r2SCAN+rVV10//rev-vdW-DF2 gives Ru(EtCp)2 adsorbed on Ru(0001) precovered with 7.5 O per nm² (1.59 nm² cell) (remark: the same calculation in rev-vdW-DF2 missed its lab check on clean surfaces) an Ead (negative = bound) of -1.63 eV and an E_ads − E_ads(clean surface), positive if weaker of 0.21 eV.
r2SCAN meta-GGA predicts that oxygen vacancy (V_O) close to the interface between amorphous HfO2 and amorphous InGa3Zn2O8 (0.7 Å into the amorphous InGa3Zn2O8 from interface 2, total charge +2, reaction: H in the O vacancy + H on a nearby anion → the vacancy + H2) (remark: one path at one site in one model; the reactants have a lower arrangement; the start differs between HSE06 and r2SCAN; only H's modes are counted; not checked against measurements) has a ZPE(TS) − ZPE(initial state), H isotope of -0.116 eV, a forward-barrier shift from zero-point motion with deuterium of -0.082 eV, a zero-point correction to the reverse barrier with hydrogen of -0.062 eV, a ZPE correction to the reverse activation energy (D) of -0.044 eV, a zero-point energy correction to the reaction energy, with hydrogen of -0.054 eV and a ZPE correction to the reaction energy (D) of -0.038 eV.
B3LYP-D4/C-PCM predicts that the fifth transition state in the aqueous cleavage of the Si-O bond of Si(NH2)2(OH)-OSiH3 (a cluster model of silicon oxynitride) by HF (3 further explicit waters, etchant at 1 mol/L, associative path; at this point: Si-O breaks) has a Si-O bond distance (bond to the leaving group) of 2.862 Å and a magnitude of the imaginary frequency ν‡ of 84 cm^-1.
r2SCAN+rVV10 predicts that an unsupported (101) nanosheet comprising 5 cationic layers of t-ZrO2 (P42/nmc) (indexed on a 3.6 × 3.6 × 5.2 Å cell, with 1 × (O replaced by 2 Cl) on each face per 45 Å² cell) (remark: not checked against measurements; the k-mesh can miss a band edge) has a mean IE of the two faces of 7.85 eV, an EA (average of both surfaces) of 3.95 eV and a computed energy band gap (counting any surface states) of 3.9 eV.